## orthorhombic K$_2$BiSbF$_{12}$ [Cmmm]
DFT-PBEsol results
crystallographic density D$_x$: 3.812 g/cm³
nearest-neighbor distance averaged over all atoms: 2.035 angstrom
cell parameter a: 7.441 angstrom
cell parameter along the b axis: 7.577 angstrom
mean bond length at the Bi site for 6-fold coordination: 2.012 angstrom
mean bond length at the Sb site for 6-fold coordination: 1.899 angstrom

## cubic In$_4$PN$_3$ [P$\bar{4}$3m]
DFT-PBE results
crystallographic density D$_x$: 6.006 g/cm³
nearest-neighbor distance averaged over all atoms: 2.263 angstrom
cell parameter a: 5.279 angstrom
mean bond length at the P site for 4-fold coordination: 2.458 angstrom
mean bond length at the N site for 4-fold coordination: 2.235 angstrom

## hexagonal Ti$_3$Co$_3$Si$_2$Ge [P$\bar{6}$]
DFT-PBE results
crystallographic density D$_x$: 6.256 g/cm³
nearest-neighbor distance averaged over all atoms: 2.423 angstrom
cell parameter a: 6.096 angstrom
cell length c: 3.705 angstrom
mean bond length at the Ge site for 9-fold coordination: 2.544 angstrom
mean bond length at the Si site for 9-fold coordination: 2.468 angstrom

## monoclinic Sc$_2$TaNbO$_8$ [C2]
DFT-PBE results
crystallographic density D$_x$: 6.019 g/cm³
nearest-neighbor distance averaged over all atoms: 1.946 angstrom
cell parameter a: 6.827 angstrom
cell parameter along the b axis: 10.73 angstrom
cell length c: 4.972 angstrom
conventional unit-cell parameter β: 131.9 °

## Zr₂HfNbO₈ [I4̄2m]
DFT-PBE results
crystallographic density D$_x$: 7.090 g/cm³
nearest-neighbor distance averaged over all atoms: 2.042 angstrom
cell parameter a: 5.103 angstrom
cell length c: 10.47 angstrom
mean bond length at the Nb site for 4-fold coordination: 1.978 angstrom
mean bond length at the Hf site for 4-fold coordination: 2.134 angstrom

## Mo2WO9 [Cmmm]
DFT-PBEsol results
crystallographic density D$_x$: 4.825 g/cm³
nearest-neighbor distance averaged over all atoms: 1.896 angstrom
cell parameter a: 7.373 angstrom
cell parameter along the b axis: 12.79 angstrom
cell length c: 3.793 angstrom
mean bond length at the W site for 6-fold coordination: 1.900 angstrom

## Mg₆SeSTe₄ [C2/m]
DFT-PBEsol results
crystallographic density D$_x$: 4.538 g/cm³
nearest-neighbor distance averaged over all atoms: 2.757 angstrom
cell parameter a: 7.002 angstrom
cell parameter along the b axis: 12.18 angstrom
cell length c: 6.998 angstrom
conventional unit-cell parameter β: 109.8 °

## tetragonal Mn$_2$PtNi$_9$ [P4/mmm]
DFT-PBE results
crystallographic density D$_x$: 9.864 g/cm³
nearest-neighbor distance averaged over all atoms: 2.527 angstrom
cell parameter a: 3.601 angstrom
cell length c: 10.81 angstrom
mean bond length at the Mn site for 12-fold coordination: 2.534 angstrom

## orthorhombic NbSbO$_5$ [Cmc2$_1$]
DFT-PBEsol results
crystallographic density D$_x$: 4.916 g/cm³
nearest-neighbor distance averaged over all atoms: 1.949 angstrom
cell parameter a: 3.857 angstrom
cell parameter along the b axis: 10.40 angstrom
cell length c: 9.921 angstrom
mean bond length at the Sb site for 6-fold coordination: 2.004 angstrom

## Hf3SiO8 [R-3]
DFT-PBE results
crystallographic density D$_x$: 9.008 g/cm³
nearest-neighbor distance averaged over all atoms: 1.921 angstrom
mean bond length at the Hf site for 6-fold coordination: 2.141 angstrom

## orthorhombic Ta$_2$NbGe$_6$ [C222]
DFT-PBEsol results
crystallographic density D$_x$: 10.37 g/cm³
nearest-neighbor distance averaged over all atoms: 2.655 angstrom
cell parameter a: 4.940 angstrom
cell parameter along the b axis: 8.560 angstrom
cell length c: 6.743 angstrom
mean bond length at the Ta site for 10-fold coordination: 2.780 angstrom

## rhombohedral Rb$_2$In$_2$Br$_3$F$_3$ [R3m]
DFT (LDA) results
crystallographic density D$_x$: 4.654 g/cm³
nearest-neighbor distance averaged over all atoms: 2.495 angstrom
cell parameter a: 7.188 angstrom
cell length c: 16.68 angstrom
mean bond length at the Rb site for 3-fold coordination: 3.107 angstrom